Calculated properties

Crystal, Space group, System, Method, Remark, Result
rhombohedral SnGeSeTe, R3m, "+3% uniaxial strain along [0001], other dimensions held", HSE06, -, theoretical electronic band gap 0.34 eV
rhombohedral KGdSSe, R3m, -, PBEsol, without LO-TO splitting, highest optical phonon frequency at Γ 233 1/cm
orthorhombic In4AlP3As2, Imm2, -, revTPSS, -, theoretical Eg^dir 0.574 eV
tetragonal K2CdTiO4, I-4, +1.12% shear strain between [001] and [110], PBEsol, doubtful, hole effective mass (harmonic mean over directions) 5.748 m₀